Relaxed structures from a DFT study of interstitial H near the interface of GeO2 on Ge(110)

They can include metastable forms and reference structures, such as a clean host or a free molecule. Learned potentials proposed many of the starting structures, and made any amorphous part.

A periodic cell (Ge127H5O71, charge -1), relaxed in r2SCAN:
203
Lattice="11.3532 0 0 0 12.0419 0 -0.2367 0.3268 27.2834" pbc="T T T"
H 11.177 1.873 0.534
Ge 2.688 1.942 0.633
Ge 1.324 11.924 0.624
Ge 8.505 6.104 0.749
Ge 2.635 6.084 0.775
Ge 8.405 10.116 0.811
Ge 8.494 1.957 0.897
Ge 1.336 3.993 0.871
Ge 7.19 4.009 0.86
Ge 2.751 9.981 0.903
Ge 7.006 0.073 0.959
Ge 1.254 8.064 1.088
Ge 7.114 8.081 1.062
Ge 4.198 2.06 2.656
Ge 4.238 6.068 2.724
Ge 10.02 1.993 2.803
Ge 5.67 4.05 2.803
Ge 9.905 6.036 2.822
Ge 9.855 10.113 2.826
Ge 0.079 12.019 2.779
Ge -0.005 4.048 2.913
Ge 4.219 10.006 2.878
Ge 5.551 12.059 2.883
Ge 5.678 8.043 3.013
Ge 11.228 8.084 3.043
Ge 2.82 2.05 4.737
Ge 8.512 2.03 4.78
Ge 7.06 4.027 4.833
Ge 8.479 6.03 4.846
Ge 2.829 6.06 4.788
Ge 8.464 10.096 4.846
Ge 1.408 12.065 4.831
Ge 7.036 12.093 4.841
Ge 1.415 4.056 4.886
Ge 1.388 8.055 4.943
Ge 2.808 10.054 4.874
Ge 7.095 8.052 4.979
Ge 4.211 2.054 6.786
Ge 9.904 2.05 6.814
Ge 5.65 4.05 6.839
Ge 4.24 6.065 6.823
Ge 9.901 10.083 6.84
Ge -0.024 12.089 6.835
Ge 5.639 12.098 6.844
Ge -0.022 4.057 6.876
Ge 9.902 6.049 6.866
Ge -0.045 8.063 6.911
Ge 4.237 10.073 6.863
Ge 5.657 8.068 6.957
Ge 2.788 2.062 8.803
Ge 8.505 2.066 8.83
Ge 7.073 4.063 8.846
Ge 2.815 6.078 8.838
Ge 2.796 10.081 8.849
Ge 7.082 12.101 8.82
Ge 1.386 4.081 8.884
Ge 8.498 6.068 8.897
Ge 1.38 8.067 8.895
Ge 8.488 10.082 8.854
Ge 1.373 12.091 8.854
Ge 7.075 8.067 8.963
Ge 4.221 2.066 10.791
Ge 9.924 2.102 10.838
Ge 5.635 4.072 10.827
Ge 4.251 10.08 10.817
Ge 5.642 12.101 10.787
Ge -0.024 4.107 10.902
Ge 4.222 6.072 10.862
Ge -0.013 8.086 10.913
Ge 9.907 10.073 10.852
Ge -0.044 12.099 10.869
Ge 9.87 6.093 10.955
Ge 5.651 8.076 10.985
Ge 7.168 12.115 12.687
Ge 2.792 2.053 12.784
Ge 8.474 2.119 12.803
Ge 2.925 10.127 12.846
Ge 1.422 12.064 12.837
Ge 1.375 4.063 12.923
Ge 6.953 4.083 12.884
Ge 2.816 6.081 12.885
Ge 1.471 8.123 12.882
Ge 8.499 10.06 12.852
Ge 8.387 6.093 12.975
Ge 6.991 8.129 13.092
Ge 5.873 0.252 14.69
Ge 4.202 2.024 14.774
Ge 9.869 1.95 14.804
Ge -0.02 8.067 14.817
Ge 9.901 10.031 14.839
Ge -0.054 12.008 14.791
Ge 11.21 4.007 14.889
Ge 5.458 4.129 14.882
Ge 9.912 6.081 14.913
Ge 4.373 10.364 14.853
Ge 4.152 6.228 14.962
Ge 5.526 8.243 15.208
O 7.034 0.364 16.081
O 3.087 1.634 16.117
O 6.768 3.957 16.085
H 9.012 10.011 16.083
O 3.11 10.693 16.052
O 3 6.204 16.326
O 0.852 4.078 16.372
O 0.821 8.149 16.389
O 0.765 11.965 16.373
O 9.08 6.385 16.476
Ge 8.466 1.248 16.671
Ge 2.462 12.16 16.735
O 6.133 8.141 16.897
H 6.329 11.438 17.193
Ge 2.044 7.306 17.282
O 5.606 10.885 17.561
O 9.231 12.075 17.731
O 11.144 1.943 17.777
Ge 6.91 3.715 17.81
O 7.996 2.372 17.943
Ge 0.244 3.604 17.942
Ge 9.136 5.854 18.139
O 2.975 8.557 18.055
Ge 6.103 9.351 18.197
O 2.747 0.235 18.443
O 10.238 4.556 18.452
O 7.556 5.172 18.512
O 1.29 6.36 18.54
O 5.406 3.24 18.564
Ge 10.417 0.727 18.818
O 7.731 9.348 18.843
O 1.517 3.647 19.12
O 9.487 7.168 19.247
O 0.151 11.527 19.382
O 3.806 5.321 19.473
Ge 2.064 5.221 19.632
O 5.094 9.124 19.606
Ge 3.381 8.908 19.721
Ge 1.831 11.735 19.826
Ge 4.78 3.975 20.021
Ge 8.271 8.175 20.018
O 9.857 1.641 20.172
O 6.917 7.134 20.368
O 2.453 10.216 20.393
O 3.121 7.635 20.869
O 3.665 3.083 20.999
O 6.165 4.393 20.989
O 1.94 0.858 21.111
O 1.447 5.505 21.233
O 7.472 0.87 21.408
O 8.781 9.003 21.475
Ge 6.674 5.94 21.593
O 4.663 0.509 21.688
Ge 9.012 1.646 21.676
Ge 3.324 1.608 21.86
O 8.822 3.327 22.024
Ge 1.95 6.998 21.987
O 0.573 8.042 22.217
O 6.32 10.452 22.213
Ge 6.222 12.197 22.391
O 5.338 6.571 22.536
O 8.083 5.81 22.622
Ge 7.748 9.597 22.784
O 10.034 1.039 22.936
O 0.045 10.652 23.157
Ge 8.653 4.346 23.415
O 2.816 1.924 23.495
O 2.696 6.544 23.497
Ge 0.27 9.01 23.643
O 8.57 10.817 23.689
O 7.239 8.311 23.827
Ge 10.108 11.621 23.864
O 6.316 0.782 24.022
Ge 5.775 7.379 24.009
O 10.178 4.72 24.171
O 4.555 3.909 24.3
O 7.429 3.748 24.519
O 10.161 8.462 24.475
O 4.464 8.395 24.587
Ge 3.049 3.122 24.753
O 1.778 4.332 24.806
O 1.622 8.802 24.764
Ge 2.088 7.107 25.025
H 3.915 12.159 24.984
O 0.043 2.344 25.188
Ge 5.961 4.452 25.177
O 6.167 6.181 25.202
Ge 0.067 4.103 25.251
O 0.462 6.432 25.385
Ge 5.375 12.135 25.355
O 10.416 11.866 25.54
O 6.013 10.497 25.595
Ge 10.466 7.478 25.899
Ge 4.828 9.295 26.059
O 3.243 2.316 26.29
O 9.075 6.584 26.421
O 3.101 6.746 26.396
Ge 10.645 1.369 26.463
O 8.911 1.841 26.582
O 3.46 10.172 26.662
H 9.029 10.42 26.839
O 5.73 0.89 26.862
O 5.742 4.059 26.854
O 11.113 4.48 26.951
O 5.521 8.19 27.191
O 11.008 8.521 27.188

A periodic cell (Ge127H5O71, charge -1), relaxed in r2SCAN:
203
Lattice="11.3532 0 0 0 12.0419 0 -0.2367 0.3268 27.2834" pbc="T T T"
Ge 2.625 2.033 0.545
Ge 1.195 4.012 0.724
Ge 2.584 6.082 0.717
Ge 7.299 3.945 0.798
Ge 8.491 6.112 0.757
Ge 8.414 10.105 0.816
Ge 8.706 1.897 0.915
Ge 2.702 9.936 0.918
Ge 7.087 0.102 0.954
Ge 1.383 11.982 0.983
Ge 1.169 8.048 1.06
Ge 7.089 8.086 1.069
Ge 4.169 2.091 2.603
Ge 5.714 4.023 2.747
Ge 4.229 6.041 2.676
Ge 5.561 0.069 2.846
Ge 9.877 6.062 2.842
Ge 10.01 2.046 2.949
Ge -0.004 4.09 2.88
Ge 4.215 10.045 2.872
Ge 9.824 10.107 2.86
Ge 5.637 8.049 3.004
Ge 0.006 12.041 2.995
Ge 11.222 8.097 3.067
Ge 2.838 2.068 4.733
Ge 7.005 0.061 4.844
Ge 7.027 4.053 4.834
Ge 2.851 6.054 4.775
Ge 8.463 2.053 4.856
Ge 1.418 4.068 4.862
Ge 8.457 6.048 4.862
Ge 1.404 8.054 4.946
Ge 2.816 10.062 4.89
Ge 8.428 10.102 4.87
Ge 1.437 12.081 4.945
Ge 7.053 8.059 4.984
Ge 4.198 2.066 6.803
Ge 4.225 6.072 6.837
Ge 9.896 2.063 6.855
Ge -0.027 4.07 6.861
Ge 5.636 4.061 6.856
Ge 9.89 6.06 6.873
Ge -0.045 8.068 6.914
Ge 4.232 10.076 6.887
Ge 9.889 10.085 6.854
Ge -0.039 12.096 6.901
Ge 5.623 12.108 6.859
Ge 5.644 8.07 6.98
Ge 2.773 2.067 8.822
Ge 7.072 12.103 8.834
Ge 8.491 2.071 8.861
Ge 1.368 4.086 8.884
Ge 7.063 4.069 8.862
Ge 2.799 6.081 8.85
Ge 8.492 6.072 8.911
Ge 1.363 8.07 8.912
Ge 2.781 10.084 8.868
Ge 8.479 10.082 8.873
Ge 1.361 12.095 8.907
Ge 7.067 8.066 8.982
Ge 4.207 2.065 10.811
Ge 5.62 4.072 10.843
Ge 4.239 10.077 10.832
Ge 5.629 12.099 10.803
Ge 9.909 2.102 10.865
Ge -0.039 4.107 10.907
Ge 4.206 6.072 10.876
Ge -0.028 8.086 10.935
Ge 9.892 10.073 10.876
Ge -0.06 12.098 10.913
Ge 9.856 6.092 10.972
Ge 5.639 8.074 11.003
Ge 7.151 12.111 12.708
Ge 2.78 2.047 12.809
Ge 8.456 2.115 12.826
Ge 1.359 4.058 12.927
Ge 6.931 4.078 12.905
Ge 2.797 6.077 12.897
Ge 1.456 8.121 12.906
Ge 2.918 10.12 12.865
Ge 8.483 10.056 12.876
Ge 1.416 12.056 12.87
Ge 8.365 6.089 12.985
Ge 6.973 8.124 13.115
Ge 5.86 0.247 14.715
Ge 9.859 1.935 14.819
Ge 4.181 2.012 14.808
Ge -0.038 8.055 14.843
Ge -0.06 11.997 14.82
Ge 11.187 4.002 14.886
Ge 5.431 4.122 14.904
Ge 9.888 6.072 14.918
Ge 9.888 10.024 14.863
Ge 4.362 10.356 14.877
Ge 4.126 6.22 14.977
Ge 5.5 8.231 15.233
O 3.072 10.675 16.05
O 7.02 0.362 16.107
O 6.739 3.965 16.107
H 8.998 10.012 16.107
O 3.076 1.609 16.156
O 2.975 6.202 16.34
O 0.838 4.085 16.36
O 0.777 8.113 16.43
O 0.745 11.953 16.408
O 9.042 6.361 16.474
Ge 8.464 1.233 16.686
Ge 2.445 12.134 16.77
O 6.069 8.117 16.934
H 6.295 11.427 17.212
Ge 2.018 7.288 17.314
O 5.555 10.867 17.532
O 11.111 1.954 17.761
Ge 6.907 3.706 17.826
O 9.217 12.082 17.778
O 8.02 2.387 17.936
Ge 0.235 3.609 17.933
Ge 9.121 5.853 18.145
O 2.936 8.548 18.088
Ge 6.041 9.348 18.217
O 10.255 4.585 18.464
O 7.553 5.158 18.536
O 2.731 12.222 18.478
O 5.433 3.188 18.607
O 1.295 6.328 18.579
O 7.676 9.369 18.845
Ge 10.395 0.775 18.853
O 1.533 3.608 19.082
O 9.448 7.189 19.23
O 3.835 5.292 19.436
O 0.114 11.575 19.444
Ge 2.097 5.164 19.626
O 5.036 9.162 19.635
Ge 3.329 8.887 19.762
Ge 1.804 11.723 19.872
Ge 4.794 3.958 20.042
Ge 8.22 8.178 20.001
O 9.849 1.755 20.169
O 6.851 7.146 20.322
O 2.376 10.18 20.434
O 3.11 7.594 20.896
O 3.642 3.098 21.006
O 6.16 4.402 21.025
O 1.959 0.844 21.153
O 1.538 5.378 21.256
O 7.516 1.008 21.472
O 8.736 8.987 21.467
O 4.716 0.574 21.646
Ge 6.644 5.977 21.583
Ge 9.072 1.762 21.716
Ge 3.344 1.617 21.879
Ge 1.974 6.883 22.015
O 9.018 3.426 22.144
O 0.533 7.846 22.187
O 6.338 10.529 22.167
Ge 6.256 12.27 22.389
O 5.314 6.611 22.535
O 8.086 5.918 22.554
Ge 7.713 9.615 22.762
O 10.132 0.979 22.86
O -0.017 10.489 22.896
O 2.896 1.868 23.539
Ge 8.722 4.545 23.463
Ge 0.246 8.904 23.543
O 2.7 6.496 23.552
O 8.567 10.821 23.668
Ge 10.16 11.511 23.692
O 7.176 8.377 23.845
O 6.319 0.817 24.033
Ge 5.731 7.413 24.018
H 10.42 2.689 24.335
O 4.466 3.997 24.321
O 10.137 5.047 24.327
O 7.391 3.845 24.408
O 10.171 8.391 24.442
O 4.422 8.443 24.595
O 1.634 8.843 24.638
O 1.577 4.184 24.668
Ge 2.975 3.137 24.763
Ge 2.118 7.18 25.046
Ge -0.11 3.687 25.135
Ge 5.929 4.484 25.139
H 3.913 12.262 25.081
O 6.112 6.224 25.217
O 10.635 11.621 25.35
Ge 5.385 12.204 25.38
O 0.589 6.518 25.643
O 5.97 10.547 25.621
O 0.733 2.068 25.865
Ge 10.474 7.446 25.895
Ge 4.781 9.347 26.067
O 3.39 2.476 26.349
O 9.044 6.635 26.447
O 3.155 6.822 26.413
Ge 10.993 0.863 26.498
O 3.393 10.219 26.664
O 5.87 0.972 26.843
O 9.428 1.668 26.792
O 5.832 4.039 26.819
O 10.977 4.292 26.831
H 9.051 10.4 26.852
O 5.477 8.26 27.214
O 10.919 8.568 27.193

A periodic cell (Ge127H5O71, charge -1), relaxed in r2SCAN:
203
Lattice="11.3532 0 0 0 12.0419 0 -0.2367 0.3268 27.2834" pbc="T T T"
Ge 7.905 3.917 0.08
Ge 2.759 2.139 0.725
Ge 2.592 6.199 0.786
Ge 8.515 6.166 0.786
Ge 8.334 10.108 0.842
Ge 1.392 0.115 0.888
Ge 1.275 4.1 0.872
Ge 2.719 10.073 0.914
Ge 7.005 0.115 0.993
Ge 8.684 1.846 0.998
Ge 7.024 8.069 1.12
Ge 1.209 8.186 1.102
Ge 5.877 4.14 2.521
Ge 4.275 2.247 2.729
Ge 4.224 6.027 2.742
Ge -0.005 0.038 2.929
Ge 5.53 0.134 2.907
Ge 9.862 6.108 2.882
Ge 4.192 10.126 2.901
Ge 9.794 10.15 2.851
Ge 9.99 2.071 3.004
Ge 11.321 4.126 2.95
Ge 5.559 8.086 3.037
Ge 11.197 8.147 3.072
Ge 2.807 2.115 4.757
Ge 6.935 4.109 4.781
Ge 2.81 6.107 4.798
Ge 1.408 0.079 4.912
Ge 7.008 0.115 4.87
Ge 8.423 2.134 4.891
Ge 1.394 4.113 4.92
Ge 8.415 6.071 4.886
Ge 2.783 10.105 4.906
Ge 8.412 10.147 4.876
Ge 1.37 8.101 4.964
Ge 7.033 8.104 4.981
Ge 4.186 2.11 6.814
Ge 4.206 6.105 6.846
Ge 5.604 0.104 6.87
Ge 11.283 0.096 6.879
Ge 9.866 2.107 6.874
Ge -0.061 4.111 6.898
Ge 5.632 4.103 6.857
Ge 9.859 6.102 6.889
Ge 11.276 8.109 6.93
Ge 4.215 10.113 6.893
Ge 9.864 10.125 6.863
Ge 5.625 8.106 6.981
Ge 2.756 2.097 8.825
Ge 7.051 12.134 8.844
Ge 8.466 2.102 8.878
Ge 1.353 4.118 8.903
Ge 7.038 4.099 8.875
Ge 2.784 6.114 8.859
Ge 8.469 6.1 8.927
Ge 1.347 8.1 8.918
Ge 2.762 10.114 8.869
Ge 8.455 10.113 8.879
Ge 1.341 12.126 8.887
Ge 7.046 8.096 8.985
Ge 4.19 2.087 10.814
Ge 4.221 10.099 10.835
Ge 5.609 12.121 10.808
Ge 9.895 2.125 10.871
Ge -0.053 4.13 10.922
Ge 5.605 4.093 10.858
Ge 4.191 6.093 10.884
Ge -0.042 8.107 10.941
Ge 9.879 10.094 10.874
Ge -0.075 12.12 10.9
Ge 9.842 6.115 10.981
Ge 5.62 8.096 11.004
Ge 7.139 12.126 12.705
Ge 2.765 2.062 12.808
Ge 8.444 2.129 12.829
Ge 1.351 4.073 12.936
Ge 6.922 4.092 12.917
Ge 2.791 6.089 12.908
Ge 1.444 8.131 12.913
Ge 2.897 10.135 12.863
Ge 8.472 10.071 12.872
Ge 1.398 12.072 12.861
Ge 8.357 6.101 12.995
Ge 6.966 8.137 13.107
Ge 5.845 0.252 14.706
Ge 9.853 1.942 14.815
Ge 4.169 2.02 14.8
Ge -0.049 8.06 14.849
Ge -0.071 11.997 14.815
Ge 11.186 4.002 14.894
Ge 5.434 4.119 14.921
Ge 9.885 6.071 14.927
Ge 9.872 10.025 14.86
Ge 4.351 10.358 14.86
Ge 4.129 6.221 14.985
Ge 5.5 8.238 15.211
O 7.009 0.362 16.096
O 3.057 1.611 16.142
O 6.739 3.914 16.125
H 8.976 10.004 16.098
O 3.095 10.665 16.071
O 2.975 6.2 16.348
O 0.828 4.064 16.377
O 0.773 8.118 16.436
O 0.751 11.931 16.398
O 9.047 6.329 16.493
Ge 8.459 1.223 16.672
Ge 2.45 12.13 16.76
O 6.107 8.134 16.9
H 6.311 11.434 17.205
Ge 2.013 7.286 17.314
O 5.588 10.882 17.577
O 9.232 12.02 17.697
O 11.126 1.906 17.766
Ge 6.908 3.661 17.845
Ge 0.232 3.564 17.942
O 8.014 2.332 17.966
O 2.932 8.542 18.094
Ge 9.127 5.806 18.156
Ge 6.084 9.342 18.199
O 10.244 4.523 18.485
O 7.554 5.119 18.549
O 2.759 12.234 18.466
O 5.425 3.155 18.62
O 1.288 6.318 18.575
Ge 10.438 0.642 18.777
O 7.72 9.336 18.83
O 1.526 3.585 19.098
O 9.472 7.138 19.244
O 0.181 11.449 19.338
O 3.822 5.261 19.451
Ge 2.082 5.15 19.62
O 5.082 9.107 19.611
Ge 3.375 8.868 19.755
Ge 1.84 11.687 19.844
Ge 8.252 8.151 19.993
Ge 4.787 3.93 20.05
O 9.886 1.487 20.172
O 6.882 7.128 20.337
O 2.463 10.181 20.446
O 3.147 7.583 20.899
O 3.66 3.059 21.035
O 6.163 4.382 21.015
O 1.923 0.826 21.122
O 1.513 5.393 21.245
O 7.437 0.903 21.424
O 8.76 8.97 21.457
Ge 9.014 1.616 21.644
Ge 6.675 5.945 21.577
O 4.639 0.487 21.731
Ge 3.297 1.583 21.886
O 8.954 3.327 21.884
Ge 1.972 6.901 21.989
O 0.548 7.902 22.136
O 6.303 10.442 22.194
Ge 6.212 12.185 22.407
O 8.153 5.821 22.521
O 5.351 6.568 22.541
Ge 7.723 9.569 22.755
O 0.001 10.575 22.846
O 9.981 1.042 22.977
Ge 8.624 4.304 23.276
O 2.777 1.887 23.525
O 2.654 6.481 23.538
Ge 0.278 8.981 23.479
O 8.552 10.816 23.622
Ge 10.14 11.518 23.698
O 7.234 8.305 23.832
O 6.318 0.747 24.044
Ge 5.77 7.372 24.025
O 7.19 3.672 24.063
O 10.08 4.533 24.225
O 4.395 3.988 24.306
O 10.185 8.533 24.391
O 4.458 8.394 24.592
O 1.637 8.837 24.599
Ge 2.95 3.116 24.767
O 1.621 4.266 24.803
Ge 5.913 4.402 25.042
Ge 2.036 7.151 25.024
H 3.906 12.208 25.046
O 0.114 2.116 25.208
O 6.176 6.13 25.166
Ge -0.04 3.862 25.274
O 10.638 11.542 25.358
Ge 5.371 12.143 25.39
O 0.43 6.534 25.506
O 5.969 10.496 25.645
Ge 10.498 7.691 25.903
H 8.491 4.3 26.071
Ge 4.773 9.292 26.079
O 3.196 2.36 26.328
Ge 10.924 0.906 26.38
O 3.06 6.833 26.403
O 9.086 6.918 26.502
O 6.006 3.931 26.712
O 3.393 10.186 26.66
O 5.782 0.932 26.863
O 9.345 1.461 26.893
H 8.949 10.401 26.862
O 11.029 4.274 26.964
O 11.103 8.812 27.101
O 5.469 8.181 27.201

A periodic cell (Ge127H5O71, net moment 1 μB), relaxed in r2SCAN:
203
Lattice="11.3532 0 0 0 12.0419 0 -0.2367 0.3268 27.2834" pbc="T T T"
Ge 2.804 2.094 0.688
Ge 8.461 6.097 0.737
Ge 7.114 0.059 0.84
Ge 2.626 6.12 0.784
Ge 2.66 10.033 0.779
Ge 8.42 10.041 0.789
Ge 1.373 0.12 0.877
Ge 1.315 4.043 0.918
Ge 7.183 4.004 0.937
Ge 1.184 8.085 1.018
Ge 7.025 8.073 1.031
Ge 8.546 1.975 1.147
Ge 4.245 2.106 2.717
Ge 5.604 0.058 2.785
Ge 4.209 6.091 2.756
Ge 9.854 6.091 2.82
Ge 4.162 10.09 2.8
Ge 9.804 10.105 2.839
Ge 5.678 4.094 2.873
Ge 11.324 12.056 2.911
Ge 11.314 4.104 2.955
Ge 5.614 8.093 2.993
Ge 11.231 8.113 3.032
Ge 9.978 2.059 3.063
Ge 6.998 0.068 4.835
Ge 2.813 2.073 4.771
Ge 2.818 6.089 4.824
Ge 8.434 2.068 4.949
Ge 1.409 4.091 4.911
Ge 7.034 4.093 4.91
Ge 8.454 6.089 4.867
Ge 1.384 8.091 4.942
Ge 2.81 10.091 4.864
Ge 8.432 10.117 4.869
Ge 1.404 12.093 4.89
Ge 7.031 8.097 4.975
Ge 4.189 2.088 6.831
Ge 9.892 2.08 6.915
Ge -0.044 4.093 6.899
Ge 5.619 4.088 6.902
Ge 4.212 6.102 6.871
Ge 9.882 6.097 6.887
Ge -0.052 8.099 6.921
Ge 4.214 10.099 6.881
Ge 9.877 10.109 6.862
Ge -0.046 12.11 6.885
Ge 5.61 12.121 6.854
Ge 5.634 8.095 6.982
Ge 2.763 2.085 8.844
Ge 7.06 12.124 8.833
Ge 8.477 2.089 8.903
Ge 1.357 4.108 8.913
Ge 7.056 4.094 8.893
Ge 2.785 6.101 8.879
Ge 8.486 6.095 8.926
Ge 1.357 8.095 8.919
Ge 2.776 10.102 8.874
Ge 8.469 10.103 8.88
Ge 1.356 12.114 8.898
Ge 7.057 8.092 8.984
Ge 4.2 2.088 10.83
Ge 4.234 10.098 10.843
Ge 5.619 12.121 10.804
Ge 9.905 2.121 10.895
Ge -0.05 4.13 10.933
Ge 5.612 4.094 10.867
Ge 4.2 6.095 10.898
Ge -0.033 8.104 10.939
Ge 9.887 10.091 10.881
Ge -0.068 12.115 10.908
Ge 9.847 6.12 10.992
Ge 5.634 8.092 11.009
Ge 7.144 12.129 12.706
Ge 2.773 2.064 12.824
Ge 8.451 2.128 12.851
Ge 1.36 4.079 12.945
Ge 6.934 4.096 12.919
Ge 2.801 6.096 12.922
Ge 1.449 8.136 12.908
Ge 2.9 10.141 12.871
Ge 8.472 10.072 12.876
Ge 1.401 12.078 12.872
Ge 8.366 6.106 13.011
Ge 6.97 8.142 13.116
Ge 5.847 0.255 14.707
Ge 4.177 2.032 14.814
Ge 9.857 1.953 14.842
Ge -0.043 8.073 14.841
Ge -0.074 12 14.826
Ge 11.191 4.014 14.901
Ge 5.441 4.134 14.912
Ge 9.892 6.087 14.944
Ge 9.87 10.032 14.864
Ge 4.354 10.366 14.866
Ge 4.143 6.238 14.996
Ge 5.518 8.254 15.228
O 7.029 0.342 16.085
O 3.05 1.624 16.144
O 6.763 3.957 16.107
H 8.979 10.002 16.107
O 3.153 10.678 16.132
O 0.841 4.084 16.382
O 2.994 6.188 16.363
O 0.818 8.16 16.406
O 0.761 11.899 16.399
O 9.077 6.368 16.523
Ge 8.444 1.237 16.692
Ge 2.452 12.141 16.763
O 6.142 8.187 16.913
H 6.345 11.459 17.225
Ge 2.027 7.299 17.295
O 5.652 10.948 17.7
O 11.173 1.903 17.764
Ge 6.888 3.695 17.826
O 9.214 12.063 17.756
Ge 0.241 3.572 17.937
O 7.957 2.341 17.978
O 2.969 8.532 18.083
Ge 9.13 5.798 18.167
Ge 6.12 9.371 18.23
O 2.717 0.233 18.476
O 10.221 4.489 18.473
O 5.368 3.223 18.556
O 7.542 5.14 18.553
O 1.263 6.353 18.553
Ge 10.421 0.713 18.813
O 7.745 9.292 18.889
O 1.513 3.618 19.119
O 9.479 7.082 19.312
O 0.118 11.504 19.429
O 3.786 5.311 19.495
Ge 2.042 5.197 19.617
O 5.101 9.111 19.629
Ge 3.392 8.89 19.736
Ge 1.808 11.697 19.841
Ge 4.751 3.95 20.015
Ge 8.262 8.102 20.045
O 9.895 1.686 20.159
O 2.435 10.18 20.41
O 6.892 7.108 20.473
O 3.173 7.631 20.917
O 3.647 3.055 21.009
O 6.142 4.337 20.991
O 1.927 0.803 21.149
O 7.543 0.617 21.249
O 1.435 5.487 21.224
O 8.787 8.919 21.511
O 4.677 0.462 21.593
Ge 8.981 1.54 21.608
Ge 6.653 5.861 21.64
Ge 3.338 1.556 21.827
Ge 1.967 6.969 21.966
O 8.578 3.14 22.109
O 0.596 8.026 22.204
O 6.267 10.332 22.195
Ge 6.233 12.086 22.249
O 5.309 6.434 22.613
O 8.058 5.69 22.681
Ge 7.691 9.477 22.77
O 10.013 0.917 22.867
O 0.058 10.584 23.296
O 2.896 1.847 23.496
Ge 8.621 4.223 23.455
O 2.675 6.48 23.49
Ge 0.242 8.904 23.66
O 8.518 10.673 23.712
O 7.19 8.217 23.846
Ge 10.018 11.514 23.8
O 6.427 0.727 23.853
O 10.23 4.512 24.077
Ge 5.713 7.312 24.052
O 4.649 3.814 24.338
O 10.123 8.286 24.42
O 4.415 8.382 24.573
Ge 3.127 3.045 24.743
O 7.523 3.747 24.739
O 1.857 4.268 24.787
O 1.529 8.65 24.848
Ge 2.047 6.962 25.026
H 4.035 12.285 24.966
O 0.188 2.228 25.118
Ge 0.15 4.024 25.169
Ge 5.51 12.177 25.24
Ge 5.987 4.421 25.278
O 6.09 6.16 25.302
O 0.42 6.239 25.405
O 10.136 11.861 25.509
O 6.001 10.503 25.555
Ge 10.415 7.331 25.861
Ge 4.757 9.357 26
Ge 10.982 1.098 26.331
O 3.236 2.253 26.301
O 9.045 6.419 26.395
O 3.078 6.631 26.382
O 3.388 10.293 26.547
O 6.072 1.001 26.647
H 9.041 10.288 26.822
O 5.728 4.012 26.946
O 11.109 4.217 26.913
O 9.589 2.222 27.005
H 10.099 3.112 27.048
O 10.914 8.401 27.144
O 5.379 8.284 27.205
